{"formula": "ScZrBi", "sg": "I4/mmm", "xc": "DFT-LDA", "remark": "doubtful: it includes the strain energy of another functional's geometry", "enthalpy of formation [eV/atom]": -0.56}
{"formula": "MgHg5SeTe5", "sg": "P3m1", "xc": "PBE0", "computed energy band gap [eV]": 0.81}
{"formula": "MgCoAl4O8", "sg": "F-43m", "xc": "B1WC", "total magnetic moment per atom [μB per atom]": 0.21}
{"formula": "CoNiRhSe4", "sg": "Cm", "xc": "GGA-PBEsol", "enthalpy of formation [eV/atom]": -0.35}
{"formula": "La6O6SeS2", "sg": "P-31m", "case": "on the lattice of Yb6O6SeS2", "xc": "HSE", "computed energy band gap [eV]": 3.94}
{"formula": "Sr2AgBi", "sg": "P4/mmm", "case": "P4/mmm ordering, 33% unlike pairs", "xc": "r²SCAN", "atomic volume [A^3/atom]": 32.6}
{"formula": "CsClF", "sg": "I4/mmm", "xc": "DFT-LDA", "computed energy band gap [eV]": 3.11}
{"formula": "Ag2CoGeSe4", "sg": "Pmn21", "case": "two-up, two-down spin sequence", "xc": "r²SCAN", "maximum atom-resolved spin moment [Bohr magnetons]": 2.333, "E − E(parallel-spin start) [meV per Co atom]": -6.476}
{"formula": "Hf3TiP4", "sg": "P-6m2", "case": "P-6m2 ordering, 0% unlike pairs", "xc": "TM", "electronic density of states near the Fermi level (within about 0.4 eV) [states/eV per atom]": 0.313}
{"formula": "IrPtCo3Al5", "sg": "P4mm", "xc": "HSE", "remark": "doubtful", "electronic density of states near the Fermi level (within about 0.2 eV) [states/eV per atom]": 0.116}
{"formula": "Cs2NaSbO4", "sg": "I-4", "xc": "B1WC", "atomic volume [A^3/atom]": 21.2}
{"formula": "K2PbCl4", "sg": "C2/m", "case": "-0.8% (001) biaxial strain", "xc": "HSE", "computed energy band gap [eV]": 4.46}